compound & symmetry & system & theory & remark & result & experiment \\
\hline
C$_6$H$_6$N$_4$O$_2$ & P$\bar{1}$, No. 2 & external pressure of 4 GPa & r2SCAN+D3(BJ)-ATM & doubtful & directionally averaged hole effective mass (harmonic mean) 4.168 m₀ & - \\
C$_4$H$_{12}$I$_4$N$_2$ & P$\bar{1}$, No. 2 & external pressure of 9 GPa & HSE06+D3 & - & calculated bandgap 2.3 eV & - \\
zirconium niobium iron phosphide ZrNbFe$_2$P$_2$ & Pmn2$_1$, No. 31 & - & PBEsol+DMFT & - & long-time d-shell moment in the paramagnet (maximum over sites) 0.228 Bohr magnetons; largest equal-time local magnetic moment of any d shell 1.713 Bohr magnetons; m*/m$_{band}$ 1.297 & - \\
CsS3Br & R3m & on the lattice of CsS3Cl & DFT-PBEsol & doubtful & mean bond length between the Br site and its 3 nearest neighbours 2.892 Å & - \\
titanium cobalt silicide TiCo$_6$Si$_5$ & Cmmm, No. 65 & external pressure of 6 GPa & DFT-PBEsol & - & net magnetic moment μ 0.0 μ_B/atom & - \\
lithium calcium niobium oxide Li$_2$CaNb$_2$O$_7$ & I4/mmm, No. 139 & - & WC & - & ΔE$_f$ -2.8 eV/atom & - \\
Pt7Pd & Fm-3m & - & WC & doubtful: it includes the strain energy of another functional's geometry & ΔE$_f$ 0.0 eV/atom & - \\
TaRuPt$_4$ intermetallic & F$\bar{4}$3m, No. 216 & - & DFT-r2SCAN & - & net magnetic moment μ 0.2 μ_B/atom & - \\
ZnSnO2 & Pmmn & - & PBEsol+D3 & - & average electron effective mass 0.16 m₀ & - \\
Zr$_8$Ni intermetallic & I4/mmm, No. 139 & - & DFT-r2SCAN & - & density 6.797 g/cc; nearest-neighbor distance averaged over all atoms 2.942 Å; unit cell dimension a 10.90 Å; lattice parameter c 3.243 Å; mean bond length between the Zr site and its 14 nearest neighbours 3.253 Å & - \\
ZrSnSe4 & - & sheet, +0.5% biaxial strain in its plane & DFT-PBEsol & - & density of electronic states g(E) within roughly 0.2 eV on either side of the Fermi level 0.207 states/eV per atom; elastic strain energy 0.380 meV per atom; average in-plane stress (tensile positive) 0.335 N/m & - \\
calcium hexafluorotitanate & Fm$\bar{3}$m, No. 225 & biaxially strained by +2% in the (001) plane, cell otherwise fixed & DFT-r2SCAN & doubtful & directionally averaged hole effective mass (harmonic mean) 5.189 m₀ & - \\
VAu4 & C2/m & -1.6% biaxial strain in the (001) plane & DFT-r2SCAN & - & V/N 17 Å³/atom & - \\
SnSi$_4$C$_3$Ge$_2$ & Imm2, No. 44 & (100) plane strained biaxially by -1% & r2SCAN+rVV10 & - & unit cell dimension a 3.129 Å; b-axis lattice constant 3.194 Å; lattice parameter c 31.47 Å; density 4.354 g/cc; nearest-neighbor distance averaged over all atoms 2.019 Å; shortest Si–neighbor distance in the first coordination shell 1.802 Å & - \\
zinc germanium phosphide & Aem2, No. 39 & - & evGW0@r2SCAN & - & calculated direct band gap 1.100 eV & ZnGeP2 (I-42d): smallest direct gap = 2.39 eV (300 K, reflectance spectra) \\
magnesium antimonate & P$\bar{4}$2$_1$m, No. 113 & - & SevenNet-0 (machine-learned potential) & - & bulk modulus K 147 GPa & - \\
cadmium silicon arsenide & Amm2, No. 38 & - & DFT-r2SCAN & - & density of electronic states g(E) within roughly 0.4 eV on either side of the Fermi level 0.235 states/eV per atom & - \\
LaAu$_2$Li$_2$ intermetallic & I4/mmm, No. 139 & (001) plane strained biaxially by +1.6% & CHGNet 0.3.0 (machine-learned potential) & doubtful: it relaxed to a cell whose proportions differ from the given one's by over 8% & V/N 21 Å³/atom & - \\
AlSeCl & Pmmn, No. 59 & - & DFT-r2SCAN & doubtful: it includes the strain energy of another functional's geometry & ΔE$_f$ -1.3 eV/atom & - \\
tantalum niobium nitride TaNbN$_2$ & Pc, No. 7 & - & DFT-PBEsol & doubtful & directionally averaged hole effective mass (harmonic mean) 0.175 m₀ & - \\
La$_{18}$Ir$_3$CoNi$_2$ intermetallic & P$\bar{1}$, No. 2 & - & DFT-r2SCAN & - & V/N 35 Å³/atom & - \\
indium nitride & F$\bar{4}$3m, No. 216 & shear strain of +6.75% between the [110] and [001] directions & HSEsol & - & calculated bandgap 0.4 eV & unstrained InN (zincblende, F-43m): band gap = 0.61 eV (direct) \\
VReSe$_3$Te & Pm, No. 6 & (001) plane strained biaxially by -2% & PBEsol+DMFT & - & long-time d-shell moment in the paramagnet (maximum over sites) 0.149 Bohr magnetons; largest equal-time local magnetic moment of any d shell 1.787 Bohr magnetons; m*/m$_{band}$ 1.107 & - \\
Fe$_2$NiAl$_3$ intermetallic & P4/mmm, No. 123 & - & DFT-r2SCAN & - & unit cell dimension a 2.869 Å; lattice parameter c 8.429 Å; density 6.017 g/cc; nearest-neighbor distance averaged over all atoms 2.455 Å & - \\
Sr$_2$AuSbO$_6$ & C2/m, No. 12 & - & SCAN & - & directionally averaged hole effective mass (harmonic mean) 3.166 m₀ & - \\
NbPO5 & P4/nmm & - & DFT (LDA) & - & calculated bandgap 3.3 eV & - \\
Fe$_2$CoPt intermetallic & P$\bar{6}$m2, No. 187 & - & MACE-MPA-0 (machine-learned potential) & - & bulk modulus K 167 GPa & - \\
C26H12Br4GaS14 & P21/m & +1.6% biaxial strain in the (001) plane, other dimensions held & HSE06+D3(BJ) & - & calculated bandgap 0.0 eV & - \\
calcium molybdenum tungsten oxide Ca$_6$MoWO$_{12}$ & R$\bar{3}$, No. 148 & +1% [11$\bar{2}$0] uniaxial strain & DFT-PBEsol & - & V/N 14 Å³/atom & - \\
indium scandium aluminum nitride InSc$_2$Al$_4$N$_7$ & R3m, No. 160 & (0001) plane strained biaxially by -1% & PET-MAD-S 1.6 (machine-learned potential) & - & elastic strain energy 2.950 meV per atom; avg. in-plane stress (+ = tension) -3.889 GPa & - \\
PdCu$_4$ intermetallic & Immm, No. 71 & - & r2SCAN+SOC & - & density of electronic states g(E) within roughly 0.2 eV on either side of the Fermi level 0.302 states/eV per atom & - \\
iridium aluminum oxide IrAlO$_4$ & Pmmm, No. 47 & Pmmm configuration, 50% heteroatomic pairs & DFT-HSE06 & doubtful & net magnetic moment μ 0.0 μ_B/atom & - \\